Simulation summary

formula	case	theory	effective CN of O	mean bond distance of O to its bonded neighbours [angstrom]
Gd,Nb co-doped antipolar orthorhombic Pbca HfO2 with 3.12% Gd and 3.12% Nb on the cation sites	σ = 0, single SQS configuration, Hf30GdNbO64	r²SCAN+rVV10	3.4	2.131